Li2HgSiTe4 in No. 121, gap: HSE06, wavelength: 2000, thickness: 500 by r2SCAN+rVV10 with independent particles and HSE06's gap, at 2000 nm => refractive index at 2000 nm, if that lies below the direct gap 2.78, birefringence at 2000 nm, if that lies below the direct gap 0.151
manganese copper silicide (Mn7CuSi13) in No. 9, gap: own, wavelength: 2000, thickness: 500 by r2SCAN with independent particles and r2SCAN's gap, at 2000 nm => refractive index at 2000 nm, if that lies below the direct gap 5.42, birefringence at 2000 nm, if that lies below the direct gap 0.385